DFT results

Within RPBE at r2SCAN's lattice, a pair made of scandium incorporated on the silicon sublattice and chlorine incorporated on the carbon sublattice (Sc_{Si}–Cl_{C}) in 4H-SiC (4H polytype, charge -2, C1 symmetry, atom: the defect's Cl, with 3 Si and 1 Sc as neighbours) is found to have a highest single-atom vibrational wavenumber with all other atoms frozen of 353 cm^-1.